First-principles data

Within r²SCAN, with HSE06's ε∞, CaFeO2 [P-421m, no. 113] is found to have a highest zone-centre phonon wavenumber with the longitudinal-optical (LO) correction of 709 cm-1.

Within the study of a defect (r²SCAN+rVV10, against HSE06's band edges), a substitutional Ti impurity at the Cu site (TiCu) in Cu2CdGeTe3Se [Cm, no. 8] is found to have an E_f(defect) at EF = (EV + EC)/2 for the most favorable chemical potentials of 2.30 eV.

Within HSE06 hybrid DFT, Zr5C3N2 [R-3m, no. 166] is found to have a theoretical band gap of 0.0 eV.

TiP2 [Pnma] was studied in r²SCAN+rVV10, from the elastic constants, where its longitudinal elastic wave velocity of the polycrystalline aggregate equals 7.95 km s⁻¹, its S-wave velocity VS of the polycrystalline aggregate equals 4.80 km s⁻¹ and its Debye characteristic temperature from elastic data equals 652 K.

TbTiO3Cl [C2/m, no. 12] was studied in r2SCAN meta-GGA, where its V/N equals 15 Å³ per atom.

the HoIr(211) surface [Pm-3m, no. 221] was studied in r2SCAN meta-GGA, where its work function φ equals 3.3 eV.

the Sc3Ge4(010) surface [Cmcm, no. 63] was studied in r2SCAN meta-GGA (remark: on (010), N next to Sc, H to Ge and Sc), where its NH3 dissociation barrier relative to the adsorbed molecule at the r2SCAN level equals 1.12 eV and its transition-state energy ETS for dissociative adsorption of NH3 (r²SCAN) equals -0.07 eV.

211 MAX phase Zr2AlC was studied in r²SCANh, where its formation energy equals -0.8 eV per atom.

The (20-1) surface of La2IrGe2 [C2/m] was studied in r2SCAN meta-GGA, where its surface energy γ equals 0.6 J/m².

An interstitial H atom (H_i) in Ba2Mg3In5 [P-4m2, no. 115] was studied in r2SCAN meta-GGA, where its binding energy of an extra hydrogen atom to the host lattice equals 0.04 eV, its volume change on inserting one H atom equals 1.2 Å³ and its change in total magnetic moment of the cell on adding one H atom equals 0.00 μB.

the Sc3AlN(100) surface [Pm-3m, no. 221] was studied in RPBE, where its H adsorption energy (RPBE) equals -0.82 eV, its N adsorption energy (RPBE) equals -2.89 eV and its RPBE adsorption energy difference E_ads(H) − E_ads(N) equals 2.071 eV.

Within r2SCAN meta-GGA, Cu3GaSe4 [I-42m] is found to have a net magnetization of 0.0 Bohr magnetons per atom.

RhSbSe [P213, no. 198] was studied in r²SCAN+rVV10, where its net magnetization equals 0.0 Bohr magnetons per atom.

Within r2SCAN meta-GGA, MnNi15Al4 [P4/mmm, no. 123] is found to have a V/N of 11 Å³ per atom.

An interstitial H atom (H_i) in HfTi2N2 [Immm, no. 71] was studied in r2SCAN meta-GGA, where its binding energy of an extra hydrogen atom to the host lattice equals 0.29 eV, its volume change on inserting one H atom equals 0.4 Å³ and its change in total magnetic moment of the cell on adding one H atom equals 0.00 μB.

Ca2BiCrO6 [Cmc21] (bands: r2scan) was studied in constrained RPA (on r²SCAN's bands without spin), where its U_cRPA (frontier d bands) equals 3.8 eV, its constrained-RPA Hund's rule coupling in the frontier d manifold equals 0.39 eV, its cRPA U/W ratio of the frontier d bands equals 19.69 and its energy needed to transfer an electron from one ion to another, normalized by its orbitals' broadening from hopping equals 14.83.

Within r²SCAN+rVV10, a neutral Se vacancy defect (VSe) in Cu2CdSnTe3Se [Cm, no. 8] is found to have a vacancy-induced change in total magnetic moment of 0.00 μB.

Within r2SCAN meta-GGA, Ti7RuAl24 [P4/mmm] is found to have an incompressibility of 120 GPa.

Within r2SCAN meta-GGA, Cu2ZnSiTeS3 [Cm, no. 8] is found to have a shear modulus μ of 34 GPa and a Young's modulus of elasticity of 90 GPa.

Sr2Pd3P3 [Immm] was studied in r2SCAN meta-GGA, where its net magnetization equals 0.0 Bohr magnetons per atom.

Within rev-vdW-DF2, Bi2TeS2 [R3m, no. 160] is found to have a theoretical band gap of 0.6 eV.

Within r2SCAN meta-GGA, MnCo5Ga2 [P4/mmm, no. 123] is found to have an incompressibility of 188 GPa.

Within a search for hops corrected in HSE06 (with a learned potential, which alone relaxed some or all structures), Sr4Ti3Nb2O15 [R-3m, no. 166] (ion: O, by: vacancy, directions: 3) (remark: here with no correction for the supercell's size) is found to have an activation energy for oxygen migration in all three dimensions by the vacancy mechanism, calculated with HSE06 of 0.61 eV.

Zr8C4O3 [R-3m, no. 166] was studied in DFT-LDA, where its formation energy equals -1.8 eV per atom.